First-principles data

Co₃Zn₄ in #166 was studied in DFT (PBEsol), where its lowest optical phonon frequency at Γ (imaginary shown as negative) equals 84.61 cm⁻¹.

TaMo3Ni2Co2 in Fmm2 was studied in PET-OMat-S (machine-learned potential), where its lowest optical phonon frequency at Γ (imaginary shown as negative) equals 87.99 cm⁻¹.

Within DFT (PBEsol), Si₂CO₆ in #5 is found to have a lowest optical phonon frequency at Γ (imaginary shown as negative) of 128.0 cm⁻¹, a relative permittivity εr (electronic contribution, averaged over directions) of 2.792 and a static refractive index n(0) averaged over directions of 1.671.

Al₂SeS in #10 was studied in PET-MAD-S 1.6 (machine-learned potential), where its lowest optical phonon frequency at Γ (imaginary shown as negative) equals 62.78 cm⁻¹.